First-principles data

## ThSiSe (I4/mmm), +3% shear strain between [110] and [001]
GGA-PBEsol results
remark: without LO-TO splitting
maximum zone-center phonon frequency (no LO-TO splitting): 307 cm⁻¹